Ag5Se2Cl (space group C2/m); PBEsol (remark: doubtful: it relaxed to a cell whose proportions differ from the given one's by over 8%); frequency of the lowest Γ-point optical mode (negative values denote imaginary frequencies) -33.49 cm^-1
VNi2Al (space group P4/mmm, #123), biaxially strained by +2% in the (001) plane; PBEsol; frequency of the lowest Γ-point optical mode (negative values denote imaginary frequencies) 169.6 cm^-1
Ti2Nb2C3 (space group R-3m, #166); PBEsol; frequency of the lowest Γ-point optical mode (negative values denote imaginary frequencies) 115.2 cm^-1
ScB2YN4 (space group Pmm2); PBEsol; frequency of the lowest Γ-point optical mode (negative values denote imaginary frequencies) -228.9 cm^-1